Computed values

formula; case; functional; remark; initial-state O 1s core-level binding energy shift relative to the O average in the defect-free film [eV]; O 1s binding energy shift without final-state effects, relative to the same atom in the absence of the defect [eV]
low-density amorphous InGaZnO4 (4.75 g/cm³); "O atom (bonded to 1 In and 3 Zn; 3.71 Å from the defect) at interstitial H (charge +1; as a hydroxyl; nearest metals In at 2.6 Å, In at 2.6 Å, Zn at 2.8 Å, In at 2.8 Å and Zn at 3.0 Å)"; r2SCAN; "not checked against measurements; a learned potential made the glass; without the cell's charged background, about 0.2 eV higher per unit of positive charge; with the core hole its sign may differ"; -0.14; 0.05
amorphous multicomponent oxide with In, Ga and Zn cations in a mole ratio of 3:1:1; "O atom (bonded to 3 In and 1 Zn; 3.37 Å from the defect) at an O vacancy holding one H (charge +1; as H on metal; the missing O was bonded to 1 In and 3 Zn; nearest metals In at 2.0 Å, Zn at 2.1 Å, Zn at 2.2 Å, Zn at 2.7 Å and Zn at 3.2 Å)"; r2SCAN; "not checked against measurements; a learned potential made the glass; without the cell's charged background, about 0.2 eV higher per unit of positive charge; with the core hole its sign may differ"; 0.04; 0.07
amorphous multicomponent oxide with In, Ga and Zn cations in a mole ratio of 1:1:4; "O atom (bonded to 3 Zn; 3.01 Å from the defect) at an O vacancy holding two H (charge 0; as two H on metals; the missing O was bonded to 4 Zn; nearest metals Zn at 1.9 Å, Zn at 2.0 Å, Zn at 2.1 Å, Zn at 2.1 Å and Zn at 3.7 Å)"; r2SCAN; "not checked against measurements; a learned potential made the glass; includes a lasting rearrangement of the glass; with the core hole its sign may differ"; -0.13; 0.16